Simulation summary

## TiMoN2 (titanium molybdenum nitride) [P-3m1], (10-10)-oriented surface, film 7.4 angstroms in thickness
DFT (PBEsol) results
mean NN distance: 2.067 angstrom
slab thickness between the outermost nuclei: 6.117 angstrom
minimum distance between any two atoms: 1.982 angstrom